monoclinic Ga3Fe14Tb2C2 (C2/m, no. 12) / PBE / formation energy: -0.14 eV/atom
hexagonal CrWTe4 (P-6m2, no. 187) / r2SCAN / calculated energy band gap: 0.00 eV
orthorhombic CoWHf (Fmmm, no. 69), (100) in-plane biaxial strain of +1.5% / PBEsol / average volume per atom: 15.4 Å3/atom
paraelectric TaLiO3, external pressure of 8 GPa / r2SCAN / effective mass of electrons: 0.67 m_0